| Crystal | Theory | Remark | Reaction energy without zero-point or thermal corrections [eV] | Δ$_{r}$G at 200 °C, p$_{i}$ = 1 bar for every gas [eV] | Δ$_{r}$G at 300 °C, p$_{i}$ = 1 bar for every gas [eV] | Δ$_{r}$G at 400 °C, p$_{i}$ = 1 bar for every gas [eV] |
|---|---|---|---|---|---|---|
| MoCl$_{5}$(g) + 5/3 NH$_{3}$(g) → Mo(s) + 5/6 N$_{2}$(g) + 5 HCl(g) | optB88-vdW//rev-vdW-DF2 | this method missed its lab check, putting depositions too far uphill | 2.31 | -0.11 | -0.51 | -0.92 |
| reaction RuCl2(CO)3(g) + 2 SiH(CH3)3(g) → Ru(s) + 2 SiCl(CH3)3(g) + 3 CO(g) + H2(g) | RPBE//rev-vdW-DF2 | this method missed its lab check, putting depositions too far uphill | 0.27 | -1.75 | -2.13 | -2.50 |
| reaction Rh(CH2CHCH2)(CO)2(g) + 1/2 NH3(g) → Rh(s) + 5/6 CH3CHCH2(g) + 1/2 HCN(g) + 2 CO(g) + 1/2 H2(g) | r2SCAN+rVV10//rev-vdW-DF2 | this method missed its lab check, putting depositions too far uphill | 1.96 | 0.18 | -0.14 | -0.46 |